Simulation summary

Crystal & System & Functional & Remark & Barrier height [eV] & Barrier for the reverse step, starting from the adsorbed products [eV] \\
\hline
Si(100)-(2×1) passivated with one H per dimer atom (two per dimer) & etch step (*Si)SiH3 + *Si-H → *Si-*Si + SiH4(g), where the two that stay were already bonded before the step (SiH4 leaving, with a neighbour's H; once the site has reacted with 2 H2), surface area of 1.18 nm² per cell & HSE06-D3(BJ)//r2SCAN+rVV10 & r2SCAN+rVV10 missed its lab check on barriers; a lower path may exist & 2.01 & 0.31 \\